Simulation summary

We ran r²SCAN on a (0 0 1)-oriented Nb4O5 surface [I4/m, No. 87] (remark: perhaps lowered by a distortion) and found that its surface formation energy is 1.24 J m⁻².